Crystal, Space group, Functional, Remark, β angle of the conventional unit cell [degrees], avg. NN distance at the Na site (2 neighbors) [Å]
NaCu7O4, "C2/m, #12", GGA-PBE, doubtful, 94.83, 2.205